Within G0W0 from r2SCAN (with r2SCAN's spin-orbit coupling added), InS (Pnnm) is found to have a theoretical least direct gap by G0W0 with spin-orbit coupling of 2.68 eV and a theoretical excess of the least direct gap over the band gap by G0W0 with spin-orbit coupling of 0.31 eV.
Within r²SCAN, CsB(OH)4·2H2O (P21212) (spin polarization neglected) is found to have a density of 2.64 g/cm³ and a cohesive energy of 4.09 eV/atom. When CsB(OH)4(H2O)2 (α, I-4) is measured, the density is 2.51 g/cm³.